Computed values

WGa (I41/amd) by MACE-MPA-0 (machine-learned potential) → V/N 15 Å^3/atom
CrIr3 (P63/mmc), +2.25% uniaxial strain along [0001] by DFT-LDA (remark: doubtful) → energy difference ΔE with respect to the unstrained lattice 12.49 meV atom⁻¹, uniaxial stress (tension positive) 13.54 GPa
Hf2CN (Pmm2) by revTPSS → density of states within about 0.4 eV of the Fermi energy 0.199 states/eV per atom
ordered Mg0.2Cd0.4Hg0.4S (R3m), at 8 GPa by r²SCAN → electron band mass 0.13 m_0
8H-silicon carbide by HSE → calculated minimum direct band gap 3.883 eV, hole conductivity effective mass (directional harmonic mean) 0.588 m_0; vs observed: SiC (6H, P63mc): hole mass 1 m_e (p-type, Hall measurements); SiC (cubic, F-43m): smallest direct gap 6.0 eV (300 K)
PbHgSe2 (Amm2), at 2 GPa by r2SCAN+rVV10 → cell parameter a 4.334 Å, unit-cell parameter b 3.964 Å, c lattice constant 11.69 Å, calculated density 9.353 g/cm3, average nearest-neighbour interatomic distance 2.822 Å, shortest bond length from Se to its first coordination sphere 2.702 Å
YInTa2O8 (P2) by r2SCAN+rVV10 (remark: doubtful: it includes the strain energy of another functional's geometry) → E_f -3.2 eV per atom
zinc metasilicate (R3c) by HSE → E_f -2.2 eV per atom; vs observed: ZnSiO3 (phase not stated): formation enthalpy -1260 kJ/mol (298 K)
InGa2BP4 (P1) by HSE → E_f -0.2 eV per atom
In2S3 (R-3c), +0.5% uniaxial strain along [11-20] by HSE → calculated VBM–CBM gap 1.5 eV; vs observed: unstrained In2S3 (β, I41/amd): band gap 2.1 eV (indirect)
GaSbSe (Cm) by rev-vdW-DF2 → V/N 30 Å^3/atom
Co2AlPb2 (P-3m1) by HSE → wavenumber of the lowest-lying optical phonon at the Brillouin zone centre (negative if imaginary) 65.45 cm⁻¹